First-principles data

Crystal; System; Theory; Result
aqueous [In(C4H5O4)(OH)(H2O)4]⁺; "octahedral, singlet, ligand bound by 1 carboxyl O, protonated at carboxyl O; ligand, in any protonation state: succinate"; ωB97M-V/SMD//B3LYP-D4 with no outer waters; "highest occupied MO energy -10.486 eV; E_LUMO (possibly a diffuse state) 0.105 eV; Gibbs energy of solvation in a continuum solvent -423.1 kJ/mol; electric dipole moment with respect to the center of mass 17.38 D"
[FeCl(H₂O)₅]⁺ in aqueous solution; octahedron, 2S+1 = 5; ωB97M-V/SMD//B3LYP-D4 with no outer waters; "highest occupied MO energy -8.713 eV; E_LUMO (possibly a diffuse state) 0.403 eV; Gibbs energy of solvation in a continuum solvent -368.6 kJ/mol; electric dipole moment with respect to the center of mass 12.77 D"
aqueous [Cr(NH₃)₅(H₂O)]³⁺ ion; octahedral coordination, spin quartet; ωB97M-V/SMD//B3LYP-D4 with no outer waters; "highest occupied MO energy -11.892 eV; E_LUMO (possibly a diffuse state) 0.226 eV; Gibbs energy of solvation in a continuum solvent -1830.9 kJ/mol; electric dipole moment with respect to the center of mass 1.52 D"
[La(C₂O₄)(H₂O)₇]⁺ in aqueous solution; "capped square antiprismatic, singlet, ligand bound by 2 carboxyl O; ligand, in any protonation state: oxalate"; ωB97M-V/SMD//B3LYP-D4 with no outer waters; "highest occupied MO energy -9.570 eV; E_LUMO (possibly a diffuse state) 0.327 eV; Gibbs energy of solvation in a continuum solvent -687.2 kJ/mol; electric dipole moment with respect to the center of mass 34.57 D"
C₃H₈NO₂⁺ dissolved in water; "singlet, protonated at amine N and carboxyl O; ligand, in any protonation state: L-alaninate"; ωB97M-V/SMD//B3LYP-D4 with no outer waters; "highest occupied MO energy -11.170 eV; E_LUMO (possibly a diffuse state) 0.853 eV; Gibbs energy of solvation in a continuum solvent -316.4 kJ/mol; electric dipole moment with respect to the center of mass 7.42 D"
[SnF₅(H₂O)]⁻ in aqueous solution; singlet octahedral complex; ωB97M-V/SMD//B3LYP-D4 with no outer waters; "highest occupied MO energy -12.441 eV; E_LUMO (possibly a diffuse state) 0.247 eV; Gibbs energy of solvation in a continuum solvent -300.3 kJ/mol; electric dipole moment with respect to the center of mass 9.08 D"
[ZrCl₂(H₂O)₆]2+ in water; snub disphenoid, spin singlet; ωB97M-V/SMD//B3LYP-D4 with no outer waters; "highest occupied MO energy -10.788 eV; E_LUMO (possibly a diffuse state) -0.107 eV; Gibbs energy of solvation in a continuum solvent -1040.3 kJ/mol; electric dipole moment with respect to the center of mass 23.17 D"
aqueous [Ga(C₃H₄N₂)(H₂O)₅]³⁺ ion; "octahedral, singlet, ligand bound by 1 ring N, protonated at ring N; ligand, in any protonation state: imidazole"; ωB97M-V/SMD//B3LYP-D4 with no outer waters; "highest occupied MO energy -9.725 eV; E_LUMO (possibly a diffuse state) 0.160 eV; Gibbs energy of solvation in a continuum solvent -1809.1 kJ/mol; electric dipole moment with respect to the center of mass 10.08 D"
[Hf(HPO₄)(H₂PO₄)(OH)(H₂O)₃] in aqueous solution; "pentagonal bipyramidal, singlet, ligand bound by 3 phosphoryl O, protonated at phosphoryl O ×3; ligand, in any protonation state: phosphate"; ωB97M-V/SMD//B3LYP-D4 with no outer waters; "highest occupied MO energy -10.490 eV; E_LUMO (possibly a diffuse state) 0.491 eV; Gibbs energy of solvation in a continuum solvent -379.1 kJ/mol; dipole magnitude 31.47 D"
aqueous [As(C6H4O2)(OH)4]⁻; "octahedral, singlet, ligand bound by 2 phenolic O; ligand, in any protonation state: catecholate"; ωB97M-V/SMD//B3LYP-D4 with no outer waters; "highest occupied MO energy -7.838 eV; E_LUMO (possibly a diffuse state) 0.714 eV; Gibbs energy of solvation in a continuum solvent -266.5 kJ/mol; electric dipole moment with respect to the center of mass 4.02 D"
[WO₂(C₂H₅O₂)(OH)(H₂O)] in aqueous solution; "distorted octahedral, singlet, ligand bound by 1 alcohol O and 1 alcohol OH, protonated at coordinated alcohol O; ligand, in any protonation state: ethylene glycol"; ωB97M-V/SMD//B3LYP-D4 with no outer waters; "highest occupied MO energy -10.458 eV; E_LUMO (possibly a diffuse state) 0.752 eV; Gibbs energy of solvation in a continuum solvent -170.4 kJ/mol; dipole magnitude 15.81 D"
[MoF(H₂O)₅]2+ in water; octahedral coordination, spin quartet; ωB97M-V/SMD//B3LYP-D4 with no outer waters; "highest occupied MO energy -9.026 eV; E_LUMO (possibly a diffuse state) 0.308 eV; Gibbs energy of solvation in a continuum solvent -1011.8 kJ/mol; electric dipole moment with respect to the center of mass 13.15 D"
[In(SO₃)(H₂O)₅]⁺ in aqueous solution; "pentagonal bipyramidal, singlet, ligand bound by 2 O; ligand, in any protonation state: sulfite"; ωB97M-V/SMD//B3LYP-D4 with no outer waters; "highest occupied MO energy -9.420 eV; E_LUMO (possibly a diffuse state) 0.096 eV; Gibbs energy of solvation in a continuum solvent -504.5 kJ/mol; electric dipole moment with respect to the center of mass 23.28 D"
[Co(CN)(H₂O)₅]⁺ in aqueous solution; "octahedral, quartet, ligand bound by 1 C; ligand, in any protonation state: cyanide"; ωB97M-V/SMD//B3LYP-D4 with no outer waters; "highest occupied MO energy -10.033 eV; E_LUMO (possibly a diffuse state) 0.514 eV; Gibbs energy of solvation in a continuum solvent -380.9 kJ/mol; electric dipole moment with respect to the center of mass 12.81 D"
[CoF₄(OH)(H₂O)]2- (solvent: water); singlet octahedral complex; ωB97M-V/SMD//B3LYP-D4 with no outer waters; "highest occupied MO energy -9.600 eV; E_LUMO (possibly a diffuse state) 1.037 eV; Gibbs energy of solvation in a continuum solvent -972.2 kJ/mol; electric dipole moment with respect to the center of mass 7.55 D"
[Fe(H₂O)₆]2+ in water; octahedron, 2S+1 = 5; ωB97M-V/SMD//B3LYP-D4 with no outer waters; "highest occupied MO energy -8.986 eV; E_LUMO (possibly a diffuse state) 0.289 eV; Gibbs energy of solvation in a continuum solvent -913.9 kJ/mol; electric dipole moment with respect to the center of mass 6.34 D"